Simulation summary

## orthorhombic CaCoGa<sub>4</sub> (No. 51)
SevenNet-l3i5 (machine-learned potential) results
shear modulus (VRH average): 21.95 GPa
modulus of elasticity (Hill average): 59.66 GPa
Hill-averaged Poisson ratio: 0.359
longitudinal wave velocity of the polycrystalline aggregate: 4.095 km s⁻¹
polycrystalline shear wave velocity: 1.923 km s⁻¹
θ<sub>D</sub>^el: 247.7 K

## zinc monoxide (ZnO)
CHGNet 0.3.0 (machine-learned potential) results
shear modulus (VRH average): 32.31 GPa
modulus of elasticity (Hill average): 89.03 GPa
C11: 167.2 GPa
C12: 107.5 GPa
C13: 91.77 GPa
C33: 177.2 GPa
observed: shear modulus 46.3 GPa (zincite, 298 K, isotropic average, constant electric field), Young's modulus 125 GPa (polycrystal, 298 K), C11 209.7 GPa (zincite, single crystal, 298 K), C12 117 GPa (wurtzite, 298 K), C13 104.6 GPa (single crystal), C33 210.9 GPa (zincite, single crystal, 298 K)

## HgPb3Te4 (Pm-3m)
r2SCAN results
shear modulus (VRH average): 20.76 GPa
modulus of elasticity (Hill average): 53.53 GPa
Hill-averaged Poisson ratio: 0.289
longitudinal wave velocity of the polycrystalline aggregate: 2.907 km s⁻¹
polycrystalline shear wave velocity: 1.582 km s⁻¹
θ<sub>D</sub>^el: 163.2 K

## hexagonal HfCrAs (No. 189)
MACE-MPA-0 (machine-learned potential) results
remark: doubtful: it relaxed to a cell whose proportions differ from the given one's by over 8%
shear modulus (VRH average): 72.22 GPa
modulus of elasticity (Hill average): 188.3 GPa
C11: 260.1 GPa
C12: 120.6 GPa
C13: 120.6 GPa
C33: 204.2 GPa

## orthorhombic CaMgB<sub>8</sub> (No. 31)
MACE-MPA-0 (machine-learned potential) results
shear modulus (VRH average): 94.79 GPa
modulus of elasticity (Hill average): 238.5 GPa
highest Gamma-point phonon wavenumber of the calculated cell: 983.5 cm^-1
mixing enthalpy with respect to Pnma MgB<sub>4</sub> and Pnma CaB<sub>4</sub>: 16.64 meV/atom
Hill-averaged Poisson ratio: 0.258
longitudinal wave velocity of the polycrystalline aggregate: 10.42 km s⁻¹

## CdHgZn2Te4 (I-4)
Stillinger-Weber (force field) results
shear modulus (VRH average): 18.59 GPa
modulus of elasticity (Hill average): 49.34 GPa
highest Gamma-point phonon wavenumber of the calculated cell: 264.1 cm^-1
mixing enthalpy with respect to I-42d HgZnTe<sub>2</sub> and I-42d CdZnTe<sub>2</sub>: -0.030 meV/atom
Hill-averaged Poisson ratio: 0.327
longitudinal wave velocity of the polycrystalline aggregate: 3.365 km s⁻¹

## tetragonal AgBiF<sub>4</sub> (No. 123)
r2SCAN results
shear modulus (VRH average): 25.98 GPa
modulus of elasticity (Hill average): 70.43 GPa
C11: 142.5 GPa
C12: 69.41 GPa
C13: 54.24 GPa
C33: 104.7 GPa

## tetragonal manganese aluminum germanide (MnAlGe) (No. 107)
PBEsol results
shear modulus (VRH average): 122.4 GPa
modulus of elasticity (Hill average): 294.2 GPa
C11: 292.1 GPa
C12: 103.0 GPa
C13: 106.5 GPa
C33: 266.7 GPa

## triclinic Hf<sub>5</sub>Ti<sub>3</sub>Ru<sub>2</sub> (No. 1)
PET-MAD-S 1.6 (machine-learned potential) results
shear modulus (VRH average): 57.34 GPa
modulus of elasticity (Hill average): 148.2 GPa
highest Gamma-point phonon wavenumber of the calculated cell: 235.3 cm^-1
mixing enthalpy with respect to I4/m Ti<sub>4</sub>Ru and I4/m Hf<sub>4</sub>Ru: 26.44 meV/atom
Hill-averaged Poisson ratio: 0.292
longitudinal wave velocity of the polycrystalline aggregate: 4.198 km s⁻¹

## tetragonal Y<sub>2</sub>Sc<sub>2</sub>Cu<sub>4</sub>O<sub>4</sub>TeSe<sub>3</sub> (No. 107)
SevenNet-0 (machine-learned potential) results
shear modulus (VRH average): 18.50 GPa
modulus of elasticity (Hill average): 51.39 GPa
highest Gamma-point phonon wavenumber of the calculated cell: 535.6 cm^-1
mixing enthalpy with respect to P4mm YScCu<sub>2</sub>O<sub>2</sub>Se<sub>2</sub> and P4mm YScCu<sub>2</sub>O<sub>2</sub>Te<sub>2</sub>: 5.059 meV/atom
Hill-averaged Poisson ratio: 0.389

## tetragonal Cs<sub>2</sub>TiClBr<sub>5</sub> (No. 107)
PBEsol results
shear modulus (VRH average): 6.12 GPa
modulus of elasticity (Hill average): 15.55 GPa
C11: 20.18 GPa
C12: 5.01 GPa
C13: 8.43 GPa

## orthorhombic Hg<sub>3</sub>SSe<sub>2</sub> (No. 36)
PBEsol results
shear modulus (VRH average): 14.35 GPa
modulus of elasticity (Hill average): 39.54 GPa
Hill-averaged Poisson ratio: 0.378
longitudinal wave velocity of the polycrystalline aggregate: 3.033 km s⁻¹
polycrystalline shear wave velocity: 1.345 km s⁻¹
θ<sub>D</sub>^el: 149.5 K

## monoclinic strontium metaniobate (SrNb<sub>2</sub>O<sub>6</sub>) (No. 12)
MACE-MPA-0 (machine-learned potential) results
shear modulus (VRH average): 39.91 GPa
modulus of elasticity (Hill average): 103.6 GPa
highest Gamma-point phonon wavenumber of the calculated cell: 794.3 cm^-1
Hill-averaged Poisson ratio: 0.297
longitudinal wave velocity of the polycrystalline aggregate: 5.569 km s⁻¹
polycrystalline shear wave velocity: 2.991 km s⁻¹

## tetragonal V<sub>4</sub>TiNbGa<sub>4</sub> (No. 83)
PET-MAD-S 1.6 (machine-learned potential) results
shear modulus (VRH average): 90.20 GPa
modulus of elasticity (Hill average): 225.6 GPa
highest Gamma-point phonon wavenumber of the calculated cell: 341.0 cm^-1
mixing enthalpy with respect to P4/mbm V<sub>2</sub>NbGa<sub>2</sub> and P4/mbm V<sub>2</sub>TiGa<sub>2</sub>: -8.207 meV/atom
Hill-averaged Poisson ratio: 0.251
longitudinal wave velocity of the polycrystalline aggregate: 6.211 km s⁻¹

## orthorhombic Ag<sub>2</sub>NiGaF<sub>8</sub> (No. 65)
SevenNet-0 (machine-learned potential) results
shear modulus (VRH average): 10.10 GPa
modulus of elasticity (Hill average): 28.68 GPa
Hill-averaged Poisson ratio: 0.420
longitudinal wave velocity of the polycrystalline aggregate: 3.882 km s⁻¹
polycrystalline shear wave velocity: 1.440 km s⁻¹
θ<sub>D</sub>^el: 201.4 K

## rhombohedral PdRuF<sub>6</sub> (No. 148)
SevenNet-l3i5 (machine-learned potential) results
shear modulus (VRH average): 16.83 GPa
modulus of elasticity (Hill average): 39.63 GPa
C11: 37.46 GPa
C12: -0.63 GPa
C13: 19.23 GPa
C33: 52.86 GPa

## hexagonal BaMo<sub>3</sub>Te<sub>3</sub> (No. 176)
PET-OMat-S (machine-learned potential) results
shear modulus (VRH average): 24.47 GPa
modulus of elasticity (Hill average): 61.86 GPa
C11: 56.00 GPa
C12: 26.60 GPa
C13: 26.59 GPa
C33: 155.9 GPa

## orthorhombic V<sub>8</sub>Al<sub>3</sub>Ga (No. 71)
PET-MAD-S 1.6 (machine-learned potential) results
shear modulus (VRH average): 67.85 GPa
modulus of elasticity (Hill average): 176.5 GPa
highest Gamma-point phonon wavenumber of the calculated cell: 354.8 cm^-1
mixing enthalpy with respect to I4/mmm V<sub>2</sub>Ga and I4/mmm V<sub>2</sub>Al: -0.861 meV/atom
Hill-averaged Poisson ratio: 0.300
longitudinal wave velocity of the polycrystalline aggregate: 6.556 km s⁻¹

## Mn5Fe2Ni3 (Cmmm)
SevenNet-0 (machine-learned potential) results
shear modulus (VRH average): 49.30 GPa
modulus of elasticity (Hill average): 131.7 GPa
Hill-averaged Poisson ratio: 0.335
longitudinal wave velocity of the polycrystalline aggregate: 5.043 km s⁻¹
polycrystalline shear wave velocity: 2.511 km s⁻¹
θ<sub>D</sub>^el: 367.0 K

## monoclinic Ti<sub>7</sub>Fe<sub>5</sub>Co (No. 8)
SevenNet-0 (machine-learned potential) results
shear modulus (VRH average): 28.66 GPa
modulus of elasticity (Hill average): 79.70 GPa
highest Gamma-point phonon wavenumber of the calculated cell: 292.9 cm^-1
mixing enthalpy with respect to R-3m Ti<sub>7</sub>Co<sub>6</sub> and R-3m Ti<sub>7</sub>Fe<sub>6</sub>: -3.125 meV/atom
Hill-averaged Poisson ratio: 0.391
longitudinal wave velocity of the polycrystalline aggregate: 4.997 km s⁻¹

## tetragonal CuGa<sub>2</sub>PSe<sub>2</sub> (No. 119)
HSE06 results
shear modulus (VRH average): 37.29 GPa
modulus of elasticity (Hill average): 95.44 GPa
C11: 133.5 GPa
C12: 30.12 GPa
C13: 54.70 GPa
C33: 103.9 GPa

## monoclinic Hg<sub>3</sub>Zn<sub>2</sub>Te<sub>5</sub> (No. 5)
SevenNet-l3i5 (machine-learned potential) results
shear modulus (VRH average): 14.60 GPa
modulus of elasticity (Hill average): 38.78 GPa
Hill-averaged Poisson ratio: 0.328
longitudinal wave velocity of the polycrystalline aggregate: 2.911 km s⁻¹
polycrystalline shear wave velocity: 1.471 km s⁻¹
θ<sub>D</sub>^el: 151.9 K

## orthorhombic MgVO<sub>3</sub> (No. 63)
MACE-MPA-0+D3(BJ) (machine-learned potential) results
shear modulus (VRH average): 31.33 GPa
modulus of elasticity (Hill average): 85.50 GPa
Hill-averaged Poisson ratio: 0.364

## cubic Zr<sub>3</sub>GeO<sub>8</sub> (No. 215)
SevenNet-l3i5 (machine-learned potential) results
shear modulus (VRH average): 77.92 GPa
modulus of elasticity (Hill average): 208.2 GPa
highest Gamma-point phonon wavenumber of the calculated cell: 719.1 cm^-1
Hill-averaged Poisson ratio: 0.336
longitudinal wave velocity of the polycrystalline aggregate: 7.338 km s⁻¹
polycrystalline shear wave velocity: 3.649 km s⁻¹